Computed values

Au4 In3 Sn1 (space group Im-3m, cubic) by r2SCAN -> theoretical density 12.33 g/cc, ⟨d<sub>NN</sub>⟩ 3.013 angstrom, unit-cell edge length a 6.959 angstrom, average In-site bond length (8 nearest neighbors) 3.013 angstrom